DFT results

Within PBEsol, CoRhAl2 [P4/mmm] (on the lattice of RuRhAl2) is found to have a theoretical bandgap of 0.0 eV.